formula	space group	theory	ΔHf [eV atom⁻¹]
Zn2GeO4	Cmmm, no. 65	MS2	-1.58
Mo5Ta3	Amm2, no. 38	PBEsol	-0.13